At the B2GP-PLYP-D3(BJ)//ωB97X-D3(BJ) level, the gas-phase dissociative ionization e⁻ + AuMe(CO) → Au(CO)⁺ + CH3 + 2 e⁻ (remark: not checked against measurements) shows a 0 K thermochemical limit for the reaction of 11.06 eV.
At the ωB97X-D3(BJ) level, gaseous AlMe(OSiMe3) (name: methyl(trimethylsiloxo)aluminium) shows a ZPVE of 4.117 eV.
At the GGA-PBEsol level, wurtzite AlN with Be on 12.5% of the cation sites and Si on 12.5% of the cation sites (stress-free, one quasi-random Al36Be6Si6N48 cell, single domain) (remark: not checked against measurements) shows an elastic constant C<sub>11</sub> of 383 GPa, an elastic constant C<sub>12</sub> of 132 GPa, an elastic constant C<sub>13</sub> of 105 GPa, an elastic constant C<sub>33</sub> of 351 GPa and an elastic constant C<sub>44</sub> of 113 GPa.
At the GGA-PBEsol level, polar orthorhombic (Pca21) HfO2 with Sr on 3.12% of the cation sites and compensating vacancies on 1.56% of the O sites ((111) film at +3% biaxial strain, one quasi-random Hf31SrO63 cell, uniform polarization reversal with oxygen crossing the cation planes, through Pbcm) (remark: the same calculation in r2SCAN+rVV10 missed its lab check; real films switch at far lower fields) shows an intrinsic coercive field from max. dE/dP along the path, forward switching of 19.4 MV/cm and an intrinsic E<sub>c</sub> from the steepest slope of the path (backward) of 17.6 MV/cm.
At the HSE level, interstitial W in cubic BAs (F-43m) (remark: a lower state may be missing; this method missed its lab check on levels) shows a 300 K emission peak width (FWHM) for capture of a CBM electron by the +1 charge state of 0.20 eV.
At the ωB97X-D3(BJ) level, the reactant complex of the gas-phase ligand exchange Ir(acac)(CO)2 + Al(CH3)2Cl → IrCl(CO)2 + Al(acac)(CH3)2 (singlet; acac: acetylacetonate) shows a S − S(separated reactants) at 298 K and 1 bar of -193.2 J/(mol K) and a net charge of the first reactant fragment from Hirshfeld population analysis of 0.33 e.
According to ωB97M-V//r2SCAN+rVV10, the reaction O-H* + Hf(MeCp)2Me2 → O-Hf(MeCp)2Me* + CH4 (Hf(MeCp)2Me2 = dimethylbis(methylcyclopentadienyl)hafnium) at a full inhibitor layer of bis(dimethylamino)dimethylsilane (bound by SiMe2(NMe2)2 + H* → SiC4H12N* + C2H7N; 2.1 per nm²), less one molecule per cell, on amorphous SiO<sub>2</sub> surface with an OH density of 4.1 nm⁻² (1.45 nm² surface unit cell) (remark: not checked against measurements; one patch of a glass that a learned potential made; the reference layer relaxed to a lower form; the slab has a lower form) has a TS energy relative to separated reactants of -0.13 eV, a ΔE‡ (from the adsorbed state) of 0.92 eV, an increase in TS energy caused by the inhibitor, relative to the uninhibited surface, each at its best site of 0.33 eV, a ΔE, separated reactants → adsorbed products of -2.27 eV and a reaction energy including product desorption, relative to the separated reactants of -2.28 eV.
At the RPBE//rev-vdW-DF2 level, SiH<sub>3</sub>CH<sub>2</sub>CHCH<sub>2</sub>* → CH<sub>2</sub>CHCH<sub>2</sub>* + SiH<sub>3</sub>* over the Si-terminated (011) facet of IrSi (b < a < c) (remark: it probably has a faster way to split) shows a transition-state energy relative to the gas-phase reactant of 1.34 eV.
At the a collision-limit estimate on ωB97M(2)//PBE0-D3(BJ) level, the gas-phase reaction BCl2(OSiH3) → BCl(OSiH3) + Cl (remark: not checked against measurements) shows a log10 of the upper-bound first-order rate constant (s⁻¹) in the high-pressure limit at 200 °C of -38.1, a log10 of the upper-bound first-order rate constant (s⁻¹) in the high-pressure limit at 300 °C of -28.4 and a log10 of the upper-bound first-order rate constant (s⁻¹) in the high-pressure limit at 400 °C of -21.7.
According to B2GP-PLYP-D3(BJ)//ωB97X-D3(BJ), the gas-phase dissociative electron attachment e⁻ + Ru(CO)3(PMe3) → Ru(CO)3⁻ + PMe3 (remark: not checked against measurements) has a 0 K thermochemical limit for the reaction of 0.44 eV.
At the r²SCAN level, an O vacancy in amorphous In-Ga oxide (In:Ga = 1:5) (180-atom sample no. 3) (remark: a learned potential made the glass; not checked against measurements) shows a mean energy over all O sites relative to the most stable form found, charge +2, each only locally relaxed of 1.89 eV and a spread (standard deviation) of the site energies over all O sites in charge state +2, each locally relaxed of 0.73 eV.
At the HSE level, a lanthanum-for-gallium substitution in GaAl<sub>7</sub>N<sub>8</sub> (Cm, monoclinic) (alloy with an ordered atomic arrangement) (remark: less sure for a partly filled d or f shell; the host's gap may be too narrow) shows an ε(0/+1) − E<sub>v</sub> of 0.62 eV and an E<sub>c</sub> − ε(0/+1) of 4.61 eV.
According to LAK on r2SCAN geometries, an O atom (bonded to 1 In, 1 Ga and 1 Zn; 3.27 Å from the defect) at interstitial H (charge -1; as a hydroxyl; nearest metals Zn at 2.3 Å, In at 2.5 Å, In at 2.8 Å, Zn at 2.8 Å and Ga at 3.1 Å) in amorphous In-Ga-Zn oxide (In:Ga:Zn = 1:1:2) (remark: such values missed their lab check; a learned potential made the glass; it may ionize in a larger cell; metals trap two of the electrons, and in HSE06 such forms are almost never as stable as charge +1; includes a lasting rearrangement of the glass) has a C_Q(¹⁷O) of -2.70 MHz.
At the rev-vdW-DF2 level, an interstitial P atom in the subsurface layers of the Ni/Si-terminated NiSi(111) slab (axes b < a < c, 1.3 P atoms/nm², most stable site up to 2.15 Å deep) (remark: this method missed its lab check on pure metals; metastable, as a structure with a displaced host atom lies over 1 eV lower) shows an absorption energy of P relative to PH<sub>3</sub>(g) − 3/2 H<sub>2</sub>(g) (negative = exothermic) of 2.11 eV and an energy relative to the P adatom of 3.41 eV.
At the B3LYP-D4/C-PCM level, the aqueous cleavage of the Si-O bond of Si(OH)F2-OSiH3 (a cluster model of SiO2) by H2PO4⁻ (3 further explicit waters, etchant at 1 mol/L, associative path) (remark: this method missed its lab check) shows a G(top) − G(bottom) at 25 °C for the two points that set the ωB97M-V barrier of 36.3 kJ/mol.
At the ωB97M-V//ωB97X-D3(BJ) level, the gas-phase dissociative ionization e⁻ + InMe2(SMe) → InMe2 + SMe⁺ + 2 e⁻ (remark: not checked against measurements) shows a 0 K thermochemical limit for the reaction of 12.33 eV.
At the HSE06 on r2SCAN geometries level, an O atom (bonded to 1 In, 1 Ga and 2 Zn; 2.98 Å from the defect) at an O vacancy holding one H (charge +1; as H on metal; the missing O was bonded to 1 In, 1 Ga and 2 Zn; nearest metals Zn at 1.9 Å, In at 2.0 Å, Ga at 2.9 Å, Zn at 3.5 Å and Zn at 3.6 Å) in amorphous In-Ga-Zn-O (In:Ga:Zn = 5:1:6) (remark: such values missed their lab check; a learned potential made the glass; includes a lasting rearrangement of the glass; the sign means little, as η is near 1) shows a C_Q(¹⁷O) of -3.03 MHz.
At the LAK on r2SCAN geometries level, a Zn atom (bonded to 4 O; 2.50 Å from the defect) at interstitial H (charge +1; as a hydroxyl; nearest metals Ga at 2.3 Å, Ga at 2.3 Å, Zn at 2.5 Å, In at 2.9 Å and In at 3.0 Å) in low-density amorphous InGaZnO<sub>4</sub> (5.53 g/cm³) (remark: such values missed their lab check; a learned potential made the glass; includes a lasting rearrangement of the glass) shows a ⁶⁷Zn quadrupole coupling constant (C_Q) of 15.3 MHz.
According to transition-state theory on r2SCAN+rVV10, the reaction aniline → C6H6N* + H* (by C-H scission, on the surface's metal atoms) on bare tetragonal W2N(001), of the β-Mo2N type (1.46 nm² periodic slab, gas held at 10 Pa) (remark: this method missed its lab check on sticking probabilities; assumes that the H is carried off; the slab has a lower form) has a log10 of the net turnover frequency in s⁻¹ at 150 °C, neglecting competing reactions of 4.4, a log10 of the net turnover frequency in s⁻¹ at 250 °C, neglecting competing reactions of 4.4, a log10 of the net turnover frequency in s⁻¹ at 350 °C, neglecting competing reactions of 4.3 and a log10 of the net turnover frequency in s⁻¹ at 450 °C, neglecting competing reactions of 4.3.
According to ωB97M-V/C-PCM//B3LYP-D4 with no outer waters, the formation of [CoCl<sub>3</sub>(H<sub>2</sub>O)<sub>3</sub>]⁻ from [CoCl<sub>2</sub>(H<sub>2</sub>O)<sub>4</sub>] and Cl⁻ in water with release of H<sub>2</sub>O (remark: the same calculation in ωB97M-V/SMD missed its lab check) has a log K for binding at 25 °C of 2.2.
According to r2SCAN ΔSCF on r2SCAN+rVV10 geometries, a Si atom (in C4H12NSi; bonded to N and 2 C, and to Ti of the surface) of the adsorbed product of the step SiMe2(NMe2)2 → SiMe2(NMe2)* + NMe2* on clean (100)-oriented TiN surface (θ = 0.86 nm⁻²) (remark: not checked against measurements; the product may have lower forms; the hole is probably overscreened in this small cell) has a core-level Si 2p3/2 binding-energy shift (relative to Si bonded to 2 N and 2 C in gaseous SiMe2(NMe2)2, after adding the adsorbate-free surface's work function) of -3.16 eV and a final-state (screening) part of the Si 2p3/2 shift (relative to Si bonded to 2 N and 2 C in gaseous SiMe2(NMe2)2, after adding the adsorbate-free surface's work function) of -2.42 eV.
At the transition-state theory on optB88-vdW//r2SCAN+rVV10 level, the reaction Hf(MeCp)2Me(OMe) → C14H19HfO* + H* (by C-H scission; Hf(MeCp)2Me(OMe) = methoxo(methyl)bis(methylcyclopentadienyl)hafnium) at a full inhibitor layer of acetylacetone (enol) (bound by Hacac → C5H7O2* + ½ H2; 2.5 per nm²) on bare (0001) face of ruthenium (1.57 nm² periodic slab, gas held at 10 Pa) (remark: not checked against measurements; assumes that the H is carried off; with estimated vibrations) shows a log10 of the net turnover frequency in s⁻¹ at 150 °C, neglecting competing reactions of -11.6, a log10 of the net turnover frequency in s⁻¹ at 250 °C, neglecting competing reactions of -10.3 and a log10 of the net turnover frequency in s⁻¹ at 350 °C, neglecting competing reactions of -9.3.
At the RPA@PBEsol//r2SCAN+rVV10 level, HNMe2 adsorbed on amorphous Al2O3 with 7.2 OH per nm² (adsorbed without dissociation, 0.90/nm²) (remark: not checked against measurements; one small patch, and a learned potential made the glass; the surface is metastable, as it has a lower form) shows an adsorption energy E<sub>ads</sub> (negative = exothermic) of -1.33 eV.
According to r2SCAN ΔSCF on r2SCAN+rVV10 geometries, a Zn atom (in CH3Zn; bonded to C, and to 2 Ni and Al of the surface) of reacted ZnMe2 (split into CH3Zn (on Al and Ni) and CH3 (on Al and Ni)) on clean (110)-oriented NiAl surface (θ = 1.08 nm⁻²) (remark: its lab check passed, but had no case like this; its calibration, in a metal, may not carry over; other products may be lower) has a Zn 2p3/2 binding energy (referenced to the Fermi level, calibrated to one measured line) of 1021.29 eV.